DFT results

Q: What does SCAN give for SnAuAg$_{2}$ (P4/mmm)?
A: The mean density of states in a window of roughly ±0.2 eV centred on E$_{F}$ is 0.298 states/eV per atom and the ⟨v$_{F}$⟩ is 11.85 10⁵ m/s.

Task: estimate the LDA result for rutile MoO$_{2}$ (+1.5% biaxial strain parallel to (110)) (remark: doubtful: the run may have ended in a false, metastable or unconverged electronic or spin state).
Answer: mean density of states in a window of roughly ±0.2 eV centred on E$_{F}$ 1.375 states/eV per atom

Task: estimate the GGA-PBEsol result for Ni$_{2}$Pd$_{2}$CoFe$_{5}$ (P4/mmm) (+1% biaxial strain parallel to (001)).
Answer: mean density of states in a window of roughly ±0.2 eV centred on E$_{F}$ 0.874 states/eV per atom, spin polarization near the Fermi level -62.19 %, maximum site-projected spin moment 2.904 Bohr magnetons, ΔE vs. the undeformed cell 0.478 meV/atom and average in-plane stress (σ$_{xx}$ + σ$_{yy}$)/2 (tensile > 0) 0.877 GPa

Q: What does LDA give for Ga$_{2}$Ag$_{3}$Ni$_{3}$ (Pmmm)?
A: The mean density of states in a window of roughly ±0.2 eV centred on E$_{F}$ is 0.443 states/eV per atom.

Task: estimate the r2SCAN+D3(BJ) result for S (I4/mmm).
Answer: mean density of states in a window of roughly ±0.2 eV centred on E$_{F}$ 0.309 states/eV per atom and ⟨v$_{F}$⟩ 9.292 10⁵ m/s

Task: estimate the HSE result for Ni$_{3}$Pt$_{4}$W (I4/mmm) (remark: doubtful: the average over energy may be far from the value at the Fermi level itself, and can even change the other way).
Answer: mean density of states in a window of roughly ±0.2 eV centred on E$_{F}$ 0.592 states/eV per atom

Task: estimate the GGA-PBEsol result for V$_{2}$WC (Cmcm) (constrained to the NbV$_{2}$C lattice).
Answer: mean density of states in a window of roughly ±0.2 eV centred on E$_{F}$ 0.515 states/eV per atom

Task: estimate the r2SCAN+rVV10 result for YOs2GeP (I4mm).
Answer: mean density of states in a window of roughly ±0.2 eV centred on E$_{F}$ 0.345 states/eV per atom

Task: estimate the GGA-PBEsol result for Si$_{2}$C$_{3}$ (R3m).
Answer: mean density of states in a window of roughly ±0.2 eV centred on E$_{F}$ 0.134 states/eV per atom

Q: What does MS1 give for Y3PdNiCuSi3 (P-6) (+1.2% biaxial strain in the (0001) plane)?
A: The mean density of states in a window of roughly ±0.2 eV centred on E$_{F}$ is 0.289 states/eV per atom.

Q: What does LDA give for Ga$_{2}$PdCo$_{2}$IrMn$_{2}$ (P$\bar{4}$m2) (pressure: 2 GPa)?
A: The mean density of states in a window of roughly ±0.2 eV centred on E$_{F}$ is 0.462 states/eV per atom, the spin polarization near the Fermi level is 39.78 % and the maximum site-projected spin moment is 3.119 Bohr magnetons.

Task: estimate the GGA-PBEsol result for PbLi$_{2}$PH (Cmcm).
Answer: mean density of states in a window of roughly ±0.2 eV centred on E$_{F}$ 0.176 states/eV per atom

Q: What does HSE give for Ga$_{4}$ZnHg$_{3}$Sr$_{2}$ (P$\bar{4}$m2)?
A: The mean density of states in a window of roughly ±0.2 eV centred on E$_{F}$ is 0.309 states/eV per atom.

Q: What does LDA give for CuAu$_{2}$Y$_{3}$Mg$_{3}$ (P$\bar{6}$2m)?
A: The mean density of states in a window of roughly ±0.2 eV centred on E$_{F}$ is 0.801 states/eV per atom.

Q: What does OFR2 give for Ag$_{4}$Pd$_{5}$ (I4/mmm)?
A: The mean density of states in a window of roughly ±0.2 eV centred on E$_{F}$ is 0.537 states/eV per atom.

Task: estimate the LDA result for Ni$_{3}$Sb (P6$_{3}$/mmc).
Answer: mean density of states in a window of roughly ±0.2 eV centred on E$_{F}$ 0.783 states/eV per atom

Q: What does optB86b-vdW give for TiMo$_{2}$SiC$_{4}$ (P3m1)?
A: The mean density of states in a window of roughly ±0.2 eV centred on E$_{F}$ is 0.528 states/eV per atom.

Q: What does r²SCAN give for NbMoN2 (R-3m) (at 6 GPa)?
A: The mean density of states in a window of roughly ±0.2 eV centred on E$_{F}$ is 0.652 states/eV per atom and the ⟨v$_{F}$⟩ is 5.408 10⁵ m/s.

Task: estimate the LDA result for Al$_{2}$CuAg$_{2}$ (I4/mmm) (constrained to the Ag$_{2}$CuIn$_{2}$ lattice).
Answer: mean density of states in a window of roughly ±0.2 eV centred on E$_{F}$ 0.374 states/eV per atom

Task: estimate the vdW-DF result for Ta2Se (P4/nmm) (-2% biaxial strain in the (001) plane).
Answer: mean density of states in a window of roughly ±0.2 eV centred on E$_{F}$ 0.684 states/eV per atom

Q: What does r²SCAN give for PdNiBaP$_{4}$ (I$\bar{4}$m2) (uniaxial [100] strain of -1.5%)?
A: The mean density of states in a window of roughly ±0.2 eV centred on E$_{F}$ is 0.326 states/eV per atom, the ΔE vs. the undeformed cell is -0.342 meV/atom and the σ (uniaxial, tension positive) is 0.044 GPa.

Task: estimate the r²SCAN result for TiNb2C2 (P4/mbm).
Answer: mean density of states in a window of roughly ±0.2 eV centred on E$_{F}$ 0.256 states/eV per atom

Q: What does HSE give for Zn$_{2}$AgLa (Fm$\bar{3}$m) (constrained to the ZrAgZn$_{2}$ lattice)?
A: The mean density of states in a window of roughly ±0.2 eV centred on E$_{F}$ is 0.227 states/eV per atom and the ⟨v$_{F}$⟩ is 6.204 10⁵ m/s.

Q: What does HSE give for MoAu5 (P-62m) (remark: doubtful: the run may have ended in a false, metastable or unconverged electronic or spin state)?
A: The mean density of states in a window of roughly ±0.2 eV centred on E$_{F}$ is 0.336 states/eV per atom, the spin polarization near the Fermi level is 10.35 % and the maximum site-projected spin moment is 1.225 Bohr magnetons.